{"formula": "YAu2In4", "sg": "P21/m", "xc": "r2SCAN", "ρλ along the worst axis [×10⁻¹⁶ Ω m²]": 34.3}
{"formula": "Sc2Cd2C", "sg": "R-3m", "xc": "r2SCAN", "ρλ along the worst axis [×10⁻¹⁶ Ω m²]": 19.0}
{"formula": "CaLa3Ga2 intermetallic", "sg": "Pmc21", "xc": "r2SCAN", "ρλ along the worst axis [×10⁻¹⁶ Ω m²]": 45.1, "transport spin polarisation [%]": 24}
{"formula": "La11Pd4Al9 intermetallic", "sg": "Cmmm", "xc": "r2SCAN", "ρλ along the worst axis [×10⁻¹⁶ Ω m²]": 80.2}
{"formula": "rhodium zinc gallium silicide Rh4Zn2GaSi", "sg": "P4/mmm", "xc": "r2SCAN", "ρλ along the worst axis [×10⁻¹⁶ Ω m²]": 20.8}
{"formula": "Ag3Zn2 intermetallic", "sg": "C2/m", "xc": "r2SCAN", "ρλ along the worst axis [×10⁻¹⁶ Ω m²]": 11.2}
{"formula": "silver tantalum selenide AgTaSe3", "sg": "Cmcm", "xc": "r2SCAN", "ρλ along the worst axis [×10⁻¹⁶ Ω m²]": 759}
{"formula": "ZrPd6Pt2 intermetallic", "sg": "C2/m", "xc": "r2SCAN", "ρλ along the worst axis [×10⁻¹⁶ Ω m²]": 15.0}